DFT results

- gaseous SiHCl2NHN(CH3)2: ωB97X-D3(BJ) dipole moment 3.15 D
- gaseous TaCl(NMe2)4: PBE0-D3(BJ) dipole moment 3.71 D, HOMO energy -5.91 eV, calculated HOMO-LUMO gap 5.12 eV, zero-point energy 863.6 kJ/mol, standard entropy at 298 K 648 J/(mol K), harmonic wavenumber of the strongest infrared band 994 cm-1
- gaseous Sb(OMe)3: PBE0-D3(BJ) dipole moment 1.25 D, HOMO energy -7.69 eV, calculated HOMO-LUMO gap 6.93 eV, zero-point energy 328.3 kJ/mol, standard entropy at 298 K 444 J/(mol K), harmonic wavenumber of the strongest infrared band 1098 cm-1
- gaseous BaS, name: barium monosulfide: ωB97M-V without VV10//ωB97X-D3(BJ) dipole moment 11.35 D
- gaseous SiH2Cl, name: chlorosilyl radical: ωB97M-V without VV10//ωB97X-D3(BJ) dipole moment 1.15 D
- two-atom system of uncharged Cr and Sb in free space, positive sign corresponds to δ+ on Sb, lowest electronic state obtained: scalar-relativistic r2SCAN dipole moment (0.7 Å apart) 0.77 D, dipole moment (0.8 Å apart) -2.81 D, dipole moment (0.9 Å apart) -3.49 D, dipole moment (1 Å apart) -3.43 D, dipole moment (1.1 Å apart) -2.43 D, dipole moment (1.2 Å apart) -1.38 D
- two-atom system of uncharged Li and Pb in free space, positive sign corresponds to δ+ on Pb, lowest electronic state obtained: scalar-relativistic r2SCAN dipole moment (0.4 Å apart) -0.51 D, dipole moment (0.45 Å apart) -0.49 D, dipole moment (0.5 Å apart) -0.57 D, dipole moment (0.6 Å apart) -1.17 D, dipole moment (0.7 Å apart) -2.17 D, dipole moment (0.8 Å apart) -2.52 D
- two-atom system of uncharged Si and K in free space, positive sign corresponds to δ+ on K, lowest electronic state obtained: scalar-relativistic r2SCAN dipole moment (0.15 Å apart) -1.24 D, dipole moment (0.2 Å apart) -2.55 D, dipole moment (0.25 Å apart) -3.09 D, dipole moment (0.3 Å apart) -3.47 D, dipole moment (0.35 Å apart) 1.83 D, dipole moment (0.4 Å apart) 1.26 D
- an isolated pair of neutral Rh and In atoms, lowest electronic state found, positive if the In end is positive: scalar-relativistic r2SCAN dipole moment (1.4 Å apart) -0.26 D, dipole moment (1.5 Å apart) -0.31 D, dipole moment (1.6 Å apart) -0.16 D, dipole moment (1.8 Å apart) -0.11 D, dipole moment (2 Å apart) -0.35 D, dipole moment (2.2 Å apart) 0.02 D
- gaseous Ga(acac)3, from the crystal with space group P21/c, 4 formula units per primitive cell, hypothetical packing copied from the Al analogue: rev-vdW-DF2 dipole moment 0.17 D, mean Ga-O bond length 1.979 Å
- gaseous Zr(C14H18Si2)(NEt2)2 (C14H18Si2 has SMILES C[Si]1(C)c2ccc[c-]2[Si](C)(C)c2ccc[c-]21), from the crystal with space group P21/c, 4 formula units per primitive cell: rev-vdW-DF2 dipole moment 0.18 D, mean Zr-N bond length 2.119 Å, mean Zr-C bond length 2.590 Å
- gaseous Cu(C10H11O2)2 (C10H11O2 has SMILES CC(C)c1cccc([O-])c(=O)c1), from the crystal with space group P21/c, 2 formula units per primitive cell: rev-vdW-DF2 dipole moment 0.00 D, mean Cu-O bond length 1.925 Å
- gaseous SiFBr, name: bromofluorosilylene: ωB97M-V without VV10//ωB97X-D3(BJ) dipole moment 1.29 D, mean static electronic polarizability 7.70 Å³
- gaseous BMe2(NHiPr): PBE0-D3(BJ) dipole moment 1.33 D, HOMO energy -7.30 eV, calculated HOMO-LUMO gap 7.06 eV, zero-point energy 497.6 kJ/mol, standard entropy at 298 K 401 J/(mol K), harmonic wavenumber of the strongest infrared band 1543 cm-1
- two-atom system of uncharged K and Ni in free space, positive sign corresponds to δ+ on Ni, lowest electronic state obtained: scalar-relativistic r2SCAN dipole moment (1.8 Å apart) -5.58 D, dipole moment (2 Å apart) -6.17 D, dipole moment (2.2 Å apart) -6.43 D
- gaseous Nb(NEt2)3, name: tris(diethylamido)niobium: ωB97M-V without VV10//ωB97X-D3(BJ) dipole moment 0.73 D